We ran DFT-r2SCAN on SnPF (space group P-6m2) and found that its density of states within about 0.2 eV of the Fermi level is 0.247 states/eV per atom and its mean Fermi velocity is 9.678 10⁵ m/s.
When Hf3VO8 (space group Pmm2) is calculated with DFT (LDA), the largest spin moment on one atom is 0.978 μB.
When VNb2CN2 (space group P3m1) is calculated with SCAN, the calculated band gap is 0.00 eV.
We ran SevenNet-l3i5 (machine-learned potential) on BaAl4Si3 (space group P4/mmm) and found that its lowest optical phonon at the zone centre (negative if imaginary) is 39.34 cm⁻¹.
We ran DFT-PBE on MoTi2N3 (space group P-3m1) (same cell size and shape as HfTi2N3) and found that its density of states within about 0.2 eV of the Fermi level is 0.600 states/eV per atom.
We ran DFT (LDA) on disilicon dinitride oxide (space group Cmc21) (-2.4% [100] uniaxial strain) and found that its longest distance from Si to its first shell of neighbours is 1.722 Å and its mean transverse strain is 0.476 %.
When Tl2CO3 (space group C2/m) (+1.5% biaxial strain in the (010) plane) is calculated with AM05, the calculated smallest direct gap is 2.308 eV.
When mercury (space group P6/mmm) (under uniaxial strain of +1.6% in the [0001] direction, other dimensions fixed) is calculated with r2SCAN+D3(BJ), the mean Fermi velocity is 9.833 10⁵ m/s.
We ran DFT-PBE on TiTa2Co3 (space group P-3) and found that its volume is 13.9 Å³ per atom.
When Li3AgAuCl5 (space group Imm2) is calculated with vdW-DF2, the formation energy is -1.50 eV per atom.
We ran DFT (LDA) on a two-dimensional crystal of NiSBr and found that its mean distance to the nearest neighbour is 2.259 Å, its height between the outermost atoms is 5.286 Å, its lattice constant a is 3.313 Å, its lattice constant b is 4.528 Å and its mean distance from the Ni site to its 6 nearest neighbours is 2.293 Å.
When K4AgAlSn2 (space group C2/m) is calculated with PET-OMAD-S (machine-learned potential), the bulk modulus is 15 GPa.